Simulation summary

Task: estimate the SCAN0 result for C6H9N3Se2 [P21].
Answer: calculated lowest direct band-gap energy E_dir 2.948 eV

Task: estimate the HISS result for Pd9FeMn2 [P-3m1].
Answer: volume per atom 15 A^3/atom

Q: What does SevenNet-l3i5 (machine-learned potential) give for Zr2Pt6B [Fm-3m] (remark: without LO-TO splitting)?
A: The ω_max(Γ) is 323 cm⁻¹.

Task: estimate the DFT-LDA result for IrMn8 [I4/mmm] (on the lattice of IrNi8).
Answer: calculated band gap 0.0 eV